Simulation summary

InGaAlP3 (Imm2) was studied in DFT (PBEsol) (remark: without LO-TO splitting), where its highest zone-center phonon equals 426 cm⁻¹.
Within r2SCAN meta-GGA, IrRe3 (No. 139) is found to have a density of states within about 0.4 eV of the Fermi level of 0.722 states/eV per atom.
Within DFT (PBEsol), Sb on the Sn site (site 2 of 2) in Sn2Nb (No. 70) (x_Sb = 12.5%) is found to have a density of states within about 0.4 eV of the Fermi level of 0.494 states/eV per atom.
A (100)-oriented surface of Cu2SrO3 (No. 65) (film thickness 8.0 Å) was studied in DFT (PBE), where its ionization energy equals 4.26 eV.
Within RPBE+D3, BiSbSeTe2 (R3m) (remark: doubtful: the gap is so narrow that the bands may be inverted) is found to have a hole mass (harmonic mean over directions) of 0.119 m_e.
A two-dimensional crystal of LaI2 (No. 139) (2 layers thick) was studied in PBE+D3(BJ), where its density of states within about 0.2 eV of the Fermi level equals 0.381 states/eV per atom.
A slab model of the (010) surface of GaLi2 (about 9 Å thick, with zinc in place of the outermost lithium) was studied in DFT (PBEsol), where its mean distance to the nearest neighbour equals 2.624 Å, its height between the outermost atoms equals 7.776 Å and its distance from a replaced site to the nearest atom of the rest of the film equals 2.621 Å.
A slab model of the (001) surface of Pt2Mo (about 12 Å thick, with palladium in place of the outermost platinum) was studied in r²SCAN+rVV10, where its work function equals 5.20 eV.